{"compound": "LaTiPt2Zn", "space_group": "I-4m2, #119", "system": "biaxially strained by +2.25% in the (100) plane", "method": "SevenNet-l3i5 (machine-learned potential)", "remark": "without LO-TO splitting", "top optical phonon [cm-1]": 196}
{"compound": "Ti2NbAu", "space_group": "Fm-3m, #225", "method": "DFT (PBEsol)", "remark": "doubtful: two programs disagree under PBEsol", "electron-phonon coupling constant λ": 0.164}
{"compound": "3R-MoS2", "space_group": "R3m", "system": "+1.5% uniaxial strain along [11-20]", "experimental value": "unstrained MoS2 (3R, R3m): density = 5.0098 g/cm³ (single crystal); unstrained MoS2 (3R-MoS2 type, R3m): a = 3.166 Å", "method": "rev-vdW-DF2", "lattice constant a [Å]": 3.174, "lattice constant c [Å]": 18.38, "density [g/cm³]": 4.926, "mean distance to the nearest neighbour [Å]": 2.405, "shortest distance from Mo to its first shell of neighbours [Å]": 2.405, "longest distance from Mo to its first shell of neighbours [Å]": 2.419}
{"compound": "La2Pt2Al", "space_group": "Immm", "method": "hybrid DFT (HSE06)", "energy of formation [eV/atom]": -1.17}
{"compound": "CaPd2Sn", "space_group": "R-3m, #166", "system": "under uniaxial strain of +4.5% in the [1-100] direction", "method": "DFT (PBEsol)", "remark": "doubtful", "energy relative to the unstrained cell [meV/atom]": 11.99}
{"compound": "NbV5Sn2", "space_group": "P-4m2, #115", "method": "hybrid DFT (HSE06)", "remark": "doubtful: it includes the strain energy of another functional's geometry", "energy of formation [eV/atom]": -0.13}
{"compound": "MgCd3S2Se2", "space_group": "Pm", "method": "hybrid DFT (HSE06)", "hole mass (harmonic mean over directions) [m_e]": 0.429, "shear modulus (Hill average) [GPa]": 17.84, "Young's modulus (Hill average) [GPa]": 48.24, "Poisson's ratio (Hill average)": 0.352, "longitudinal speed of sound in a polycrystal [km/s]": 4.130, "transverse speed of sound in a polycrystal [km/s]": 1.976}
{"compound": "ZnIn3PTe3Se", "space_group": "P1", "method": "DFT (r2SCAN)", "energy of formation [eV/atom]": -0.52}
{"compound": "Ba3Hf2O7", "space_group": "I4/mmm", "system": "-1.5% biaxial strain in the (100) plane", "method": "hybrid DFT (HSE06)", "calculated smallest direct gap [eV]": 5.242}
{"compound": "Ti3Te", "space_group": "Cmcm, #63", "method": "DFT (PBEsol)", "lowest optical phonon at the zone centre (negative if imaginary) [cm⁻¹]": 42.78}
{"compound": "BaAuZnGa2", "space_group": "I-4m2", "method": "r2SCAN+SOC", "density of states within about 0.2 eV of the Fermi level [states/eV per atom]": 0.547}
{"compound": "MgY2Al", "space_group": "Fm-3m, #225", "method": "DFT (r2SCAN)", "phonon-limited resistivity at 300 K [μΩ cm]": 30.5}